formula, symmetry, case, method, lowest optical phonon at the zone centre (negative if imaginary) [cm⁻¹]
hcp metallic silver, -, -1% biaxial strain parallel to (0001), DFT-LDA, 72.69
titanium orthosilicate (TiSiO₄), P2, +3% uniaxial deformation along [001], DFT (PBEsol), 33.99
cubic barium metatitanate, -, -2.4% biaxial strain parallel to (001), rigid-ion Morse (force field), 195.5
LuYO₃, P3̄m1, -, MACE-MPA-0 (machine-learned potential), 63.77